[r²SCAN+rVV10] tetragonal Cu2ZnSnSe4(100) with a CsCl-type TbMg(100) overlayer (remark: this method failed a lab check: work of separation): work of separation (WoS) = 3.27 J/m^2
[r²SCAN+rVV10] cubic antiperovskite K3AuO(110) with a cubic CdTe(110) overlayer: work of separation (WoS) = 0.207 J/m^2, shortest nearest-neighbor distance across the interface = 3.38 angstrom, interface dipole = 1.86 eV
[r²SCAN+rVV10] hexagonal LaSeF(0001) with an orthorhombic PdGe(101) overlayer (remark: this method failed a lab check: work of separation): work of separation (WoS) = 0.874 J/m^2
[r²SCAN+rVV10] monoclinic SrGa4O7(100) with a trigonal BaSb2O6(11-20) overlayer: work of separation (WoS) = 1.45 J/m^2, shortest nearest-neighbor distance across the interface = 1.88 angstrom, interface dipole = 0.834 eV
[r²SCAN+rVV10] R-3m RbLaO2(10-11) on P63/mmc InSe(0001): work of separation (WoS) = 0.204 J/m^2, shortest nearest-neighbor distance across the interface = 3.25 angstrom, interface dipole = -1.22 eV
[r²SCAN+rVV10] monoclinic Sb2AsS2(20-1) with a cubic ZnSe(110) overlayer: work of separation (WoS) = 0.281 J/m^2, shortest nearest-neighbor distance across the interface = 3.30 angstrom, interface dipole = -0.187 eV
[r²SCAN+rVV10] P6/mmm YCu5(0001) on R-3m PdCoO2(0001): work of separation (WoS) = 5.13 J/m^2, shortest nearest-neighbor distance across the interface = 2.57 angstrom, contact potential V_c = -0.420 eV
[r²SCAN+rVV10] R-3m PdCoO2(01-15) on Fddd TiSi2(010): work of separation (WoS) = 3.54 J/m^2, shortest nearest-neighbor distance across the interface = 1.70 angstrom, contact potential V_c = -0.0523 eV
[r²SCAN+rVV10] orthorhombic BiInO3(110) with a cubic PbS(100) overlayer: work of separation (WoS) = 0.606 J/m^2, shortest nearest-neighbor distance across the interface = 2.39 angstrom, interface dipole = 0.308 eV
[r²SCAN+rVV10] rhombohedral YOF(0001) with a trigonal HfSe2(0001) overlayer: work of separation (WoS) = 0.347 J/m^2, shortest nearest-neighbor distance across the interface = 3.31 angstrom, interface dipole = -0.448 eV
[r²SCAN+rVV10] orthorhombic Zn2SnO4(101) [spinel (111)] with a hexagonal GaS(0001) overlayer: work of separation (WoS) = 0.598 J/m^2, shortest nearest-neighbor distance across the interface = 2.23 angstrom, interface dipole = -0.641 eV
[r²SCAN+rVV10] tetragonal SrWO4(112) with a tetragonal TeO2(110) overlayer: work of separation (WoS) = 0.773 J/m^2, shortest nearest-neighbor distance across the interface = 2.49 angstrom, interface dipole = -0.441 eV
[r²SCAN+rVV10] hexagonal LaCu2(10-10) with a hexagonal ZrNi3(10-10) overlayer, coincidence cell 2: work of separation (WoS) = 3.55 J/m^2, shortest nearest-neighbor distance across the interface = 2.28 angstrom, contact potential V_c = -0.134 eV
[r²SCAN+rVV10] I4/mmm CaO2(001) on Fd-3m Si(111), fit 3: work of separation (WoS) = 5.34 J/m^2, shortest nearest-neighbor distance across the interface = 1.58 angstrom, interface dipole = 0.199 eV
[r²SCAN+rVV10] hexagonal Zr(10-10) with an orthorhombic NiSi(011) overlayer: work of separation (WoS) = 5.09 J/m^2, shortest nearest-neighbor distance across the interface = 2.68 angstrom, contact potential V_c = 0.935 eV
[r²SCAN+rVV10] zinc-blende AgI(110) with a hexagonal MoTe2(0001) overlayer, coincidence cell 3: work of separation (WoS) = 0.151 J/m^2, shortest nearest-neighbor distance across the interface = 2.90 angstrom, interface dipole = -0.633 eV